substitutional Ga on the Mo site in amorphous Mo2C, mean value over the sites sampled
functional: RPBE on r2SCAN geometries
remark: not checked against measurements; a learned potential made the glass; only 1 site gave a value; sites were chosen for an easy hop of the host's atom
Em (hop into adjacent Mo vacancy): 0.65 eV
activation energy offset from molybdenum self-diffusion by vacancy hopping (migration energy difference minus vacancy binding energy): -0.15 eV

Y on Mo's site in amorphous MoN, mean over sites
functional: RPBE on r2SCAN geometries
remark: not checked against measurements; a learned potential made the glass; other atoms move most in some hops; some hops don't start from their lowest state; the glass settled further at some sites; sites were chosen for an easy hop of the host's atom
Em (hop into adjacent Mo vacancy): 0.59 eV